Q: What does GGA-PBEsol give for trigonal AlCdCrF6 (P312) (constrained to the CrCdInF6 lattice) (remark: without LO-TO splitting)?
A: The maximum zone-center phonon frequency (no LO-TO splitting) is 465 cm-1.